DFT results

[r²SCAN+rVV10] unsupported 8-cation-layer (011) slab cleaved from ferroelectric o-HfO2 (Pca21), polar axis c, at +3% biaxial strain, with 1 × (OH⁻ added on the positive face and H⁺ added on the negative face) per 39 Å² cell (remark: not checked against measurements): surface energy (mean of both faces, relative to the equally strained crystal and free H2O at 0 K) = 1.49 J/m², energy relative to the bulk monoclinic (P21/c) phase without strain and free H2O at 0 K = 571.0 meV per cation, energy of the equally strained crystal that it was cut from relative to the bulk monoclinic (P21/c) phase without strain = 113.9 meV per cation
[r²SCAN+rVV10] a free-standing (010) film of 6 cation layers cut from polar orthorhombic (Pca21) ZrO2, polar axis c, bare (remark: not checked against measurements): surface energy (mean of both faces) = 2.09 J/m², energy relative to the bulk monoclinic (P21/c) phase = 618.5 meV per cation, energy of the crystal that it was cut from relative to the bulk monoclinic (P21/c) phase = 34.8 meV per cation, magnitude of the difference between its faces' vacuum levels = 0.00 eV